Calculated properties

| Compound | Space group | Theory | Result |
|---|---|---|---|
| Ba3InRhO6 | R-3c, #167 | hybrid DFT (HSE06) | theoretical least direct gap 3.58 eV; theoretical band gap with spin-orbit coupling 3.38 eV |
| C10H12Br6N4O | Fdd2, #43 | hybrid DFT (HSE06) | theoretical least direct gap 4.52 eV; theoretical band gap with spin-orbit coupling 4.46 eV |
| Cs2OsBrCl5 | I4mm, #107 | hybrid DFT (HSE06) | theoretical least direct gap 1.49 eV |
| CaSeO3 | P21/c, #14 | GW (G₀W₀@r²SCAN) | theoretical least direct gap 7.36 eV; quasiparticle weight at valence top 0.79; quasiparticle weight at conduction bottom 0.83; theoretical band gap with spin-orbit coupling 7.08 eV; theoretical least direct gap with spin-orbit coupling 7.35 eV |
| NaAmS2 | R-3m | hybrid DFT (HSE06) | theoretical least direct gap 2.13 eV |
| SrLaON | R3m, #160 | hybrid DFT (HSE06) | theoretical least direct gap 2.68 eV; theoretical band gap with spin-orbit coupling 2.61 eV |
| Ca2OClF | C2/m, #12 | hybrid DFT (HSE06) | theoretical least direct gap 5.42 eV; theoretical band gap with spin-orbit coupling 5.37 eV |
| C8H5NO3 | P21/c, #14 | hybrid DFT (HSE06) | theoretical least direct gap 2.82 eV; theoretical band gap with spin-orbit coupling 2.80 eV |
| Fr2US4 | I4/mmm, #139 | hybrid DFT (HSE06) | theoretical least direct gap 1.38 eV; theoretical band gap with spin-orbit coupling 0.98 eV; theoretical least direct gap with spin-orbit coupling 0.98 eV |
| GeNb2O6 | Cc, #9 | GW (G₀W₀@r²SCAN) | theoretical least direct gap 3.30 eV; quasiparticle weight at valence top 0.77; quasiparticle weight at conduction bottom 0.77; theoretical band gap with spin-orbit coupling 3.25 eV; theoretical least direct gap with spin-orbit coupling 3.29 eV |
| CsRb2LaBr6 | P21/c, #14 | hybrid DFT (HSE06) | theoretical least direct gap 5.77 eV; theoretical band gap with spin-orbit coupling 5.63 eV; theoretical least direct gap with spin-orbit coupling 5.63 eV |
| tapiolite FeTa2O6 | - | hybrid DFT (HSE06) | theoretical least direct gap 2.63 eV; theoretical band gap with spin-orbit coupling 2.56 eV |
| Fr5TlBr6 | C2/m, #12 | r²SCAN+rVV10 | theoretical least direct gap 4.42 eV; theoretical band gap with spin-orbit coupling 4.18 eV; theoretical least direct gap with spin-orbit coupling 4.18 eV |
| AgCoS2 | P63/mmc, #194 | hybrid DFT (HSE06) | theoretical least direct gap 2.27 eV; theoretical band gap with spin-orbit coupling 1.22 eV |
| Sr3Si4P6 | P21/m | hybrid DFT (HSE06) | theoretical least direct gap 1.20 eV; theoretical band gap with spin-orbit coupling 1.20 eV |
| LiH2At | Cmcm, #63 | hybrid DFT (HSE06) | theoretical least direct gap 5.33 eV; theoretical band gap with spin-orbit coupling 4.33 eV; theoretical least direct gap with spin-orbit coupling 4.59 eV |